Q: What does a constant relaxation time in r2SCAN with spin-orbit coupling give for monoclinic Bi2PoTe2 (C2/m) (temperature: 300, doping: 20)?
A: The Seebeck coefficient with 10²⁰ electrons per cm³ at 300 K from the bands alone is -77 μV/K and the Seebeck coefficient with 10²⁰ holes per cm³ at 300 K from the bands alone is 92 μV/K.

Q: What does a constant relaxation time in r2SCAN with spin-orbit coupling give for rhombohedral Li2Hf2IrPtAlSn (R3m) (temperature: 300, doping: 20)?
A: The Seebeck coefficient with 10²⁰ electrons per cm³ at 300 K from the bands alone is -356 μV/K and the Seebeck coefficient with 10²⁰ holes per cm³ at 300 K from the bands alone is 308 μV/K.

Q: What does a constant relaxation time in r2SCAN with spin-orbit coupling give for rhombohedral Na2Hg2Te3 (R-3m) (temperature: 300, doping: 20)?
A: The Seebeck coefficient with 10²⁰ electrons per cm³ at 300 K from the bands alone is -24 μV/K and the Seebeck coefficient with 10²⁰ holes per cm³ at 300 K from the bands alone is 172 μV/K.